Simulation summary

- hexagonal YIr3B4 (P63/m): r2SCAN imaginary part of the dielectric constant due to interband transitions at 0.5 eV 28, imaginary part of the dielectric constant due to interband transitions at 0.75 eV 20, imaginary part of the dielectric constant due to interband transitions at 1 eV 13, imaginary part of the dielectric constant due to interband transitions at 1.25 eV 9.9, imaginary part of the dielectric constant due to interband transitions at 1.5 eV 12, imaginary part of the dielectric constant due to interband transitions at 2 eV 19